Calculated properties

monoclinic hafnium dioxide, complex of a scandium atom occupying a hafnium lattice site and a carbon atom occupying an oxygen lattice site, charge +3, at a 3-fold site of O, C1 symmetry, local vibrational mode: the 2nd highest of 3, an asymmetric O-C-O stretch by HSE06 at r2SCAN's lattice (remark: its lab check passed, but had no case like this) → harmonic wavenumber 1144 cm-1